DFT results

Task: estimate the SCAN result for a neutral missing P atom (site 3 of 8) in trigonal In3GaP4 (P3m1, no. 156) (48 atoms per supercell, pure elements as reference) (remark: doubtful: it includes the strain energy of another functional's geometry).
Answer: formation energy E_f 3.46 eV

Q: What does GGA-PBE give for a neutral In vacancy in rock-salt InN (Fm-3m) (32-atom cell, In-rich)?
A: The formation energy E_f is 3.53 eV.

Task: estimate the GGA-PBE result for a neutral missing Al atom (site 3 of 3) in orthorhombic LiAl5O8 (Pmna, no. 53) (28 atoms per supercell, pure elements as reference) (remark: doubtful: it includes the strain energy of another functional's geometry).
Answer: formation energy E_f 11.82 eV

Task: estimate the r²SCAN result for a neutral missing O atom (next to 1 Cu and 1 Sn) in monoclinic Cu2Cd3Sn3O8 (C2, no. 5) (32 atoms per supercell, pure elements as reference).
Answer: formation energy E_f 3.31 eV

Q: What does r²SCAN give for a neutral missing Sc atom (site 3 of 3) in monoclinic Sc3AlInN5 (Cm, no. 8) (30 atoms per supercell, pure elements as reference) (remark: doubtful: it includes the strain energy of another functional's geometry)?
A: The formation energy E_f is 9.63 eV.

Q: What does PET-OMat-S (machine-learned potential) give for a neutral missing Sn atom (site 3 of 4) in monoclinic Sn4GeSi7 (Pm, no. 6) (24 atoms per supercell, pure elements as reference)?
A: The formation energy E_f is 2.51 eV.

Q: What does WC give for a neutral Ge vacancy (next to 4 Si) in Ge2Si (I-4m2) (30-atom cell, Si-rich) (remark: doubtful: it includes the strain energy of another functional's geometry)?
A: The formation energy E_f is 3.56 eV.

Task: estimate the SCAN result for a neutral missing N atom in hexagonal TiN (P63/mmc, no. 194) (N-rich case, periodic cell with 36 atoms) (remark: doubtful: it includes the strain energy of another functional's geometry).
Answer: formation energy E_f 2.93 eV

Task: estimate the GGA-PBE result for a neutral Zr self-interstitial in orthorhombic HfZrO3S (Pmm2, no. 25) (24 atoms per supercell, pure elements as reference) (remark: doubtful: it includes the strain energy of another functional's geometry).
Answer: formation energy E_f 1.13 eV

Task: estimate the r2SCAN+D3(BJ) result for neutral S on the Se site (site 1 of 2) in trigonal Hf2SSe2Te (P3m1, no. 156) (24 atoms per supercell, pure elements as reference).
Answer: formation energy E_f -0.45 eV

Q: What does PET-OMat-S (machine-learned potential) give for neutral Sn on the Mg site in a sheet of Mg2SnBr6 (27 atoms per supercell, pure elements as reference)?
A: The formation energy E_f is 2.22 eV.

Task: estimate the rev-vdW-DF2 result for a neutral missing Mo atom (next to 2 S and 4 Se) in orthorhombic Mo2SSe3 (Imm2, no. 44) (24 atoms per supercell, pure elements as reference).
Answer: formation energy E_f 5.56 eV

Q: What does MS2 give for a neutral interstitial Cu atom in tetragonal Ga2AlAs3 (I-4m2, no. 119) (30-atom supercell at +1% equibiaxial strain parallel to (001), pure elements as reservoirs) (remark: doubtful: it includes the strain energy of another functional's geometry)?
A: The formation energy E_f is 1.93 eV.

Task: estimate the PET-OMAD-S (machine-learned potential) result for a neutral N vacancy in theta-TaN (P-6m2) (36-atom cell, N-rich).
Answer: formation energy E_f 4.18 eV

Q: What does GGA-PBEsol give for neutral Cu on the Sc site in trigonal ScCuSi (P31m, no. 157) (27 atoms per supercell, pure elements as reference)?
A: The formation energy E_f is 2.64 eV.

Q: What does GGA-PBE give for a neutral missing O atom (site 1 of 3) in orthorhombic Ta3VO8 (Cmmm, no. 65) (24 atoms per supercell, pure elements as reference)?
A: The formation energy E_f is 5.74 eV.